Relaxed structures from a DFT study of C on Ga's site at the As core of the Frank partial of vacancy type in GaAs (F-43m)

They can include metastable forms and reference structures, such as a clean host or a free molecule. Learned potentials proposed many of the starting structures, and made any amorphous part.

The defect in the dipole's cell (As308CGa307, charge -2, net moment 1 μB), relaxed in r2SCAN:
616
Lattice="21.3215 -21.2769 -1.8854 20.0624 21.2769 1.9412 0 0 16.0337" pbc="T T T"
Ga 26.373 -11.095 0.024
As 26.329 -8.62 0.036
Ga 28.568 -7.628 0.006
Ga 7.865 -6.66 0.044
As 28.526 -5.214 0.026
Ga 24.023 -4.558 0.044
As 7.896 -4.201 0.032
Ga 30.557 -3.868 0.041
Ga 10.264 -3.672 -0.043
Ga 3.337 -2.991 0.025
As 24.099 -2.119 0.04
Ga 29.533 -1.692 0.034
Ga 26.361 -1.23 0.024
As 3.445 -0.52 0.025
As 19.102 -18.332 0.095
Ga 21.494 -17.583 0.097
As 21.597 -15.12 0.075
Ga 23.971 -14.37 0.06
Ga 16.957 -14.094 0.08
As 24.023 -11.898 0.052
As 17.018 -11.628 0.074
Ga 19.371 -10.949 0.068
Ga 12.443 -10.413 0.074
As 19.397 -8.496 0.064
As 12.46 -7.965 0.08
Ga 21.726 -7.763 0.056
Ga 14.822 -7.383 0.058
As 33.121 -7.353 0.05
Ga 35.309 -6.19 0.063
As 21.718 -5.314 0.054
As 14.846 -4.947 0.057
Ga 17.193 -4.327 0.059
As 35.296 -3.68 0.058
Ga 37.65 -2.82 0.061
As 17.248 -1.904 0.068
Ga 19.561 -1.169 0.056
Ga 12.623 -0.735 0.065
As 37.709 -0.329 0.053
As 12.648 1.616 0.797
Ga 27.527 -14.441 1.941
C 10.305 8.194 1.918
As 9.683 9.981 1.901
Ga 11.718 11.462 1.94
As 27.536 -11.886 2.03
Ga 29.733 -10.678 2.022
As 29.809 -8.189 2.007
Ga 25.189 -7.796 2.041
Ga 31.907 -6.748 2.048
As 25.167 -5.336 2.044
As 11.326 -4.518 2.045
Ga 27.422 -4.394 2.028
As 4.482 -3.864 2.033
Ga 6.866 -3.206 2.046
As 27.721 -1.957 2.033
Ga 22.987 -1.256 2.047
Ga 16.082 -1.063 2.047
As 7.067 -0.716 2.025
As 34.063 -0.283 2.045
Ga 4.732 0.25 2.008
Ga 31.868 1.004 2.031
As 22.975 1.174 2.041
Ga 25.285 1.949 2.032
Ga 18.494 2.115 2.041
As 4.901 2.72 2.001
As 32.153 3.485 2.023
Ga 7.263 3.565 2.021
Ga 34.54 4.041 2.026
As 25.288 4.357 2.02
As 18.488 4.545 2.015
Ga 27.636 4.925 2.019
Ga 20.79 5.308 2.012
As 7.557 6.001 1.972
As 34.659 6.526 2.016
As 27.725 7.356 2.005
As 14.154 7.735 1.957
As 20.843 7.746 1.991
Ga 30.105 7.862 2.008
Ga 23.158 8.475 1.996
Ga 16.383 8.626 1.988
As 30.133 10.316 2
As 23.19 10.916 1.984
As 16.334 11.067 1.964
Ga 25.53 11.593 1.989
Ga 18.631 11.883 1.973
As 25.562 14.034 1.978
As 18.646 14.336 1.961
Ga 20.981 15.1 1.969
As 21.032 17.555 1.958
As 22.668 -18.42 2.109
Ga 17.939 -17.48 2.098
As 25.135 -15.181 2.067
As 18.073 -15.002 2.085
Ga 20.442 -14.279 2.081
As 20.509 -11.814 2.07
As 13.559 -11.331 2.075
Ga 22.86 -11.064 2.055
Ga 15.913 -10.707 2.077
As 22.869 -8.6 2.056
As 15.932 -8.254 2.077
As 8.967 -7.577 2.056
Ga 18.282 -7.617 2.069
Ga 11.323 -6.984 2.052
As 18.294 -5.177 2.07
Ga 20.613 -4.456 2.06
As 31.891 -4.235 2.05
Ga 13.721 -4.103 2.064
Ga 34.057 -2.905 2.055
As 20.676 -2.015 2.059
As 13.714 -1.697 2.057
Ga 38.95 0.467 2.057
As 16.218 1.34 2.055
Ga 13.867 5.341 2.061
As 11.398 4.948 2.152
As 12.643 1.653 3.294
As 10.767 7.242 3.509
Ga 12.929 8.362 3.927
As 12.926 10.791 3.94
Ga 26.34 -11.091 4.029
As 26.327 -8.617 4.044
As 12.453 -7.93 4.05
Ga 28.559 -7.607 4.014
As 28.517 -5.199 4.033
Ga 3.349 -2.977 4.04
Ga 29.529 -1.69 4.019
Ga 26.361 -1.238 4.048
Ga 12.606 -0.698 4.024
As 3.48 -0.504 4.023
Ga 1.155 0.387 4.006
As 30.529 0.506 4.04
Ga 35.357 0.533 4.041
As 26.387 1.145 4.046
Ga 21.835 2.018 4.041
Ga 14.982 2.177 3.965
As 8.508 2.611 4
As 35.616 3.062 4.035
Ga 3.742 3.622 3.989
As 28.727 4.118 4.043
As 21.888 4.453 4.024
Ga 31.117 4.484 4.039
As 15.092 4.568 4.014
Ga 24.2 5.189 4.038
Ga 17.375 5.375 4.017
As 31.215 6.94 4.019
Ga 33.582 7.487 4.023
As 24.27 7.618 4.002
As 17.464 7.804 4.003
Ga 26.611 8.271 3.988
Ga 19.754 8.594 4.009
As 26.648 10.702 3.988
As 19.762 11.041 3.983
Ga 29.022 11.246 4.001
Ga 15.156 11.819 3.967
Ga 22.083 11.793 3.988
As 22.121 14.245 3.976
As 15.167 14.293 3.954
Ga 24.471 14.951 3.986
Ga 17.48 15.15 3.965
As 17.506 17.617 3.954
Ga 19.873 18.402 3.962
As 19.961 20.876 3.954
As 19.104 -18.335 4.107
Ga 21.496 -17.584 4.111
As 21.596 -15.121 4.09
Ga 23.966 -14.364 4.072
Ga 16.958 -14.097 4.087
As 24.004 -11.895 4.065
As 17.022 -11.63 4.078
Ga 19.377 -10.949 4.077
Ga 12.446 -10.382 4.064
As 19.399 -8.496 4.072
Ga 21.73 -7.767 4.064
As 33.083 -7.41 4.06
Ga 14.814 -7.348 4.084
Ga 7.866 -6.641 4.062
Ga 35.284 -6.23 4.067
As 21.721 -5.316 4.062
As 14.822 -4.906 4.099
Ga 24.028 -4.564 4.052
Ga 17.175 -4.305 4.069
As 7.9 -4.181 4.062
Ga 30.553 -3.863 4.051
As 35.282 -3.706 4.058
Ga 10.258 -3.599 4.102
Ga 37.639 -2.834 4.068
As 24.098 -2.124 4.053
As 17.216 -1.88 4.059
Ga 19.535 -1.158 4.05
As 37.704 -0.339 4.057
Ga 8.273 0.1 4.059
As 19.528 1.275 4.075
Ga 10.916 3.413 4.068
As 10.317 -1.216 4.594
Ga 28.603 1.828 4.799
Ga 9.509 7.498 5.689
As 7.359 6.154 5.903
As 9.6 10.005 5.916
Ga 11.711 11.376 5.94
Ga 29.716 -10.605 6.028
As 29.783 -8.136 6.039
As 4.488 -3.853 6.044
As 27.738 -1.963 6.047
Ga 4.708 0.318 6.027
Ga 31.927 0.883 6.042
As 22.925 1.164 6.043
Ga 25.207 1.909 6.037
As 4.955 2.807 5.995
As 32.151 3.421 6.031
Ga 7.384 3.604 5.999
Ga 34.526 4.033 6.037
As 25.323 4.339 6.026
As 18.467 4.552 6.041
Ga 13.867 5.121 6.04
Ga 27.657 5.061 6.024
Ga 20.777 5.295 6.029
As 34.659 6.519 6.029
As 27.712 7.457 6.012
As 14.003 7.567 5.954
As 20.865 7.736 6.007
Ga 30.11 7.886 6.016
Ga 16.257 8.542 5.988
Ga 23.175 8.479 6.009
As 30.142 10.336 6.009
As 23.198 10.919 5.994
As 16.3 11.005 5.973
Ga 25.541 11.58 5.999
Ga 18.604 11.854 5.984
As 25.57 14.029 5.991
As 18.636 14.316 5.971
Ga 20.975 15.095 5.978
As 21.038 17.553 5.968
As 22.693 -18.408 6.117
Ga 17.939 -17.478 6.107
As 25.15 -15.16 6.087
As 18.076 -14.999 6.095
Ga 20.447 -14.276 6.096
Ga 27.516 -14.334 6.051
As 20.513 -11.811 6.084
As 27.522 -11.817 6.058
As 13.551 -11.311 6.077
Ga 22.864 -11.061 6.079
Ga 15.913 -10.715 6.08
As 22.873 -8.598 6.069
As 15.933 -8.267 6.075
Ga 25.195 -7.799 6.059
As 8.986 -7.573 6.062
Ga 18.28 -7.616 6.074
Ga 11.363 -7.037 6.072
Ga 31.898 -6.743 6.06
As 25.171 -5.339 6.057
As 18.287 -5.176 6.07
As 11.368 -4.608 6.07
Ga 20.607 -4.459 6.064
Ga 27.427 -4.4 6.051
As 31.888 -4.23 6.059
Ga 13.693 -3.933 6.081
Ga 6.859 -3.142 6.06
Ga 34.07 -2.925 6.063
As 20.648 -2.021 6.06
As 13.754 -1.472 6.102
Ga 22.964 -1.266 6.052
Ga 16.119 -1.006 6.064
As 6.984 -0.623 6.069
As 34.123 -0.315 6.053
Ga 38.954 0.462 6.064
As 15.993 1.405 6.088
Ga 18.338 2.127 6.057
As 12.04 3.507 6.239
Ga 28.601 1.83 7.272
As 10.365 -1.178 7.52
As 10.674 6.913 7.747
Ga 12.808 8.233 7.934
As 12.885 10.699 7.945
As 7.918 -4.173 8.047
Ga 10.271 -3.567 8.029
Ga 3.359 -2.958 8.042
Ga 26.361 -1.236 8.041
As 3.497 -0.476 8.048
Ga 8.364 0.189 8.027
Ga 1.164 0.396 8.03
As 30.524 0.508 8.039
As 26.387 1.148 8.031
As 19.534 1.273 8.032
Ga 21.839 2.017 8.045
As 8.586 2.815 8.029
As 35.618 3.06 8.042
Ga 3.779 3.641 8.001
As 28.726 4.125 8.01
As 21.891 4.453 8.034
Ga 31.118 4.486 8.018
Ga 24.203 5.189 8.013
As 31.215 6.942 8.018
Ga 33.578 7.502 8.025
As 24.275 7.618 8.016
As 17.448 7.799 7.989
Ga 26.615 8.272 8.035
Ga 19.743 8.593 7.997
As 26.651 10.703 8.014
As 19.764 11.04 7.986
Ga 29.023 11.253 8.011
Ga 15.119 11.778 7.966
Ga 22.086 11.796 7.994
As 22.124 14.249 7.984
As 15.148 14.266 7.96
Ga 24.475 14.96 7.99
Ga 17.467 15.138 7.97
As 17.502 17.609 7.961
Ga 19.875 18.403 7.969
As 19.979 20.879 7.962
As 19.11 -18.332 8.111
Ga 21.504 -17.577 8.115
As 21.611 -15.115 8.103
Ga 23.987 -14.356 8.107
Ga 16.959 -14.091 8.096
As 24.018 -11.889 8.091
As 17.022 -11.625 8.086
Ga 26.358 -11.08 8.096
Ga 19.376 -10.945 8.086
Ga 12.441 -10.391 8.088
As 26.328 -8.611 8.075
As 19.4 -8.492 8.078
As 12.451 -7.937 8.092
Ga 21.732 -7.763 8.075
Ga 28.563 -7.612 8.074
Ga 14.813 -7.356 8.066
As 33.079 -7.421 8.062
Ga 7.874 -6.635 8.057
Ga 35.279 -6.238 8.076
As 21.72 -5.313 8.067
As 28.52 -5.203 8.064
As 14.825 -4.916 8.051
Ga 24.029 -4.564 8.063
Ga 17.175 -4.302 8.071
Ga 30.555 -3.866 8.067
As 35.28 -3.712 8.073
Ga 37.637 -2.837 8.076
As 24.098 -2.123 8.054
As 17.211 -1.877 8.077
Ga 29.532 -1.691 8.052
Ga 19.531 -1.16 8.068
As 37.703 -0.342 8.069
Ga 35.357 0.531 8.065
Ga 10.692 4.396 8.073
As 15.084 4.552 8.085
Ga 17.361 5.369 8.061
Ga 12.626 -0.571 8.177
Ga 14.909 2.152 8.214
As 12.564 1.784 8.913
Ga 9.488 7.585 9.767
As 14.069 7.696 9.945
As 9.553 10.048 9.931
Ga 11.699 11.362 9.943
As 4.499 -3.849 10.047
Ga 6.884 -3.178 10.043
As 7.113 -0.668 10.044
Ga 4.783 0.303 10.048
Ga 31.868 1.003 10.047
As 22.973 1.175 10.05
Ga 25.283 1.949 10.044
As 4.968 2.803 10.026
As 32.152 3.485 10.038
Ga 7.382 3.597 10.016
Ga 34.539 4.043 10.041
As 25.288 4.357 10.035
Ga 27.636 4.926 10.035
Ga 20.792 5.308 10.042
As 7.386 6.167 9.961
As 34.661 6.527 10.03
As 27.729 7.358 10.022
As 20.848 7.746 10.01
Ga 30.108 7.866 10.025
Ga 23.162 8.479 10.014
Ga 16.319 8.608 9.977
As 30.136 10.32 10.015
As 23.198 10.921 10
As 16.319 11.05 9.972
Ga 25.537 11.601 10.006
Ga 18.622 11.876 9.984
As 25.573 14.045 9.995
As 18.646 14.332 9.976
Ga 20.985 15.108 9.984
As 21.048 17.566 9.976
As 22.687 -18.409 10.123
Ga 17.939 -17.478 10.11
As 25.183 -15.165 10.115
As 18.076 -15 10.1
Ga 20.447 -14.277 10.104
Ga 27.571 -14.346 10.123
As 20.509 -11.812 10.092
As 27.572 -11.832 10.108
As 13.56 -11.33 10.081
Ga 22.86 -11.061 10.094
Ga 15.913 -10.704 10.086
As 22.872 -8.598 10.082
As 15.931 -8.251 10.078
As 29.809 -8.186 10.077
Ga 25.194 -7.798 10.086
As 8.971 -7.576 10.065
Ga 18.281 -7.613 10.079
Ga 11.325 -6.976 10.082
Ga 31.901 -6.761 10.074
As 25.168 -5.337 10.071
As 18.292 -5.172 10.072
As 11.332 -4.509 10.085
Ga 20.611 -4.453 10.07
Ga 27.424 -4.399 10.072
As 31.893 -4.245 10.066
Ga 13.728 -4.096 10.079
Ga 34.054 -2.912 10.069
As 20.672 -2.012 10.063
As 27.72 -1.961 10.059
As 13.718 -1.697 10.098
Ga 22.984 -1.255 10.057
Ga 16.081 -1.055 10.097
As 34.061 -0.286 10.058
Ga 38.951 0.466 10.066
As 16.23 1.345 10.085
Ga 18.499 2.113 10.065
As 18.493 4.543 10.06
Ga 13.955 5.3 10.103
Ga 29.821 -10.677 10.165
As 11.537 4.821 10.467
As 12.723 1.538 11.445
As 10.82 6.909 11.687
Ga 12.858 8.334 11.922
Ga 3.345 -2.975 12.04
Ga 29.533 -1.695 12.036
As 3.463 -0.497 12.013
Ga 1.145 0.398 12.016
Ga 15.028 2.161 12.021
As 8.544 2.564 12.04
As 35.616 3.062 12.048
Ga 3.772 3.635 12.025
As 21.897 4.453 12.047
As 31.216 6.94 12.034
Ga 33.581 7.488 12.035
As 24.274 7.619 12.018
As 17.43 7.804 12.001
Ga 26.614 8.272 12.004
Ga 19.731 8.592 12.01
As 26.651 10.703 12.003
As 12.899 10.771 11.96
As 19.758 11.04 11.993
Ga 29.025 11.247 12.015
Ga 15.135 11.8 11.97
Ga 22.083 11.795 12
As 22.126 14.25 11.99
As 15.158 14.279 11.966
Ga 24.479 14.96 11.998
Ga 17.473 15.144 11.976
As 17.505 17.613 11.967
Ga 19.873 18.405 11.973
As 19.964 20.881 11.961
As 19.103 -18.331 12.117
Ga 21.496 -17.582 12.123
As 21.607 -15.12 12.108
Ga 23.986 -14.368 12.118
Ga 16.954 -14.097 12.1
As 24.014 -11.897 12.099
As 17.017 -11.63 12.09
Ga 26.358 -11.106 12.111
Ga 19.37 -10.949 12.093
Ga 12.45 -10.401 12.076
As 26.338 -8.626 12.089
As 19.395 -8.495 12.083
As 12.464 -7.954 12.059
Ga 21.725 -7.763 12.081
Ga 28.581 -7.63 12.093
Ga 14.825 -7.37 12.096
As 33.099 -7.406 12.072
Ga 7.865 -6.656 12.068
Ga 35.289 -6.223 12.081
As 21.717 -5.313 12.074
As 28.525 -5.216 12.078
As 14.844 -4.934 12.098
Ga 24.023 -4.558 12.071
Ga 17.192 -4.319 12.086
As 7.898 -4.192 12.065
Ga 30.557 -3.871 12.072
As 35.286 -3.701 12.071
Ga 37.641 -2.829 12.081
As 24.097 -2.119 12.065
As 17.244 -1.896 12.077
Ga 19.557 -1.164 12.069
Ga 26.359 -1.233 12.064
Ga 12.664 -0.781 12.128
As 37.703 -0.335 12.068
Ga 8.224 0.071 12.142
As 30.53 0.503 12.057
Ga 35.356 0.533 12.052
As 26.387 1.149 12.06
As 19.549 1.27 12.09
Ga 21.85 2.018 12.058
As 28.729 4.117 12.058
Ga 31.118 4.484 12.054
As 15.079 4.556 12.109
Ga 24.207 5.19 12.056
Ga 17.368 5.371 12.063
Ga 10.267 -3.671 12.173
Ga 10.996 3.159 12.191
As 10.325 -1.258 12.809
Ga 28.604 1.826 12.814
Ga 29.845 -10.792 13.945
As 9.814 9.751 13.905
Ga 4.628 0.286 14.044
As 4.939 2.75 14.029
As 32.15 3.421 14.047
Ga 7.372 3.482 14.045
As 25.33 4.341 14.043
Ga 27.662 5.059 14.04
As 7.417 5.979 14
As 34.656 6.518 14.041
As 27.713 7.455 14.029
As 13.996 7.658 13.963
As 20.855 7.738 14.011
Ga 30.109 7.883 14.032
Ga 23.168 8.478 14.018
Ga 16.263 8.58 13.994
As 30.142 10.332 14.023
As 23.194 10.917 14.007
As 16.303 11.034 13.983
Ga 11.667 11.38 13.965
Ga 25.538 11.575 14.013
Ga 18.609 11.864 13.991
As 25.567 14.023 14.004
As 18.639 14.324 13.983
Ga 20.977 15.097 13.989
As 21.037 17.557 13.979
As 22.674 -18.42 14.129
Ga 17.937 -17.478 14.121
As 25.183 -15.189 14.109
As 18.07 -14.999 14.108
Ga 20.439 -14.278 14.106
As 27.59 -11.918 14.078
As 20.505 -11.812 14.098
As 13.552 -11.322 14.093
Ga 22.854 -11.06 14.095
Ga 15.913 -10.725 14.097
As 22.866 -8.596 14.085
As 15.937 -8.279 14.092
As 29.845 -8.261 14.073
Ga 25.185 -7.79 14.076
As 8.978 -7.588 14.076
Ga 18.283 -7.627 14.091
Ga 11.366 -7.112 14.086
Ga 31.904 -6.761 14.072
As 25.165 -5.33 14.074
As 18.297 -5.19 14.087
As 11.408 -4.689 14.084
Ga 20.612 -4.463 14.081
Ga 27.421 -4.388 14.068
As 31.896 -4.239 14.074
Ga 13.739 -4.024 14.1
As 4.454 -3.882 14.052
Ga 6.822 -3.218 14.064
Ga 34.073 -2.923 14.077
As 20.664 -2.026 14.077
As 27.737 -1.954 14.063
As 13.835 -1.574 14.123
Ga 22.974 -1.265 14.07
Ga 16.185 -1.031 14.094
As 6.881 -0.71 14.059
As 34.126 -0.313 14.068
Ga 38.949 0.468 14.074
Ga 31.93 0.883 14.057
As 22.933 1.165 14.062
As 16.049 1.378 14.109
Ga 25.213 1.912 14.055
Ga 18.386 2.123 14.079
Ga 34.525 4.032 14.051
As 18.477 4.55 14.07
Ga 13.814 5.239 14.085
Ga 20.787 5.298 14.05
Ga 9.876 6.593 14.11
Ga 27.611 -14.473 14.194
As 11.444 4.476 14.211
Ga 28.604 1.829 15.288
As 10.312 -1.255 15.357
Ga 8.207 0.071 15.99
Ga 1.135 0.388 16.044
As 26.389 1.152 16.05
Ga 3.755 3.615 16.029
As 28.728 4.124 16.028
As 21.902 4.451 16.05
Ga 31.119 4.485 16.036
Ga 24.21 5.189 16.03
As 31.214 6.94 16.036
Ga 33.578 7.494 16.041
As 24.268 7.617 16.029
As 17.442 7.807 15.996
Ga 26.61 8.267 16.049
Ga 12.947 8.418 16.006
Ga 19.74 8.588 16.006
As 26.644 10.697 16.029
As 12.932 10.835 15.974
As 19.753 11.036 16
Ga 29.018 11.238 16.027
Ga 15.161 11.838 15.989
Ga 22.076 11.785 16.008
As 22.11 14.237 15.998
As 15.173 14.311 15.978
Ga 24.459 14.935 16.002
Ga 17.485 15.16 15.984
As 17.509 17.626 15.975
Ga 19.877 18.41 15.981
As 19.97 20.883 15.969
As 30.528 0.507 16.055
Ga 35.358 0.532 16.082
As 19.552 1.265 16.059
Ga 21.853 2.017 16.067
As 8.492 2.561 16.095
As 35.616 3.06 16.057
As 15.022 4.578 16.089
Ga 17.332 5.376 16.061
Ga 14.986 2.184 16.185
Ga 10.894 3.351 16.296
As 10.888 7.182 16.441
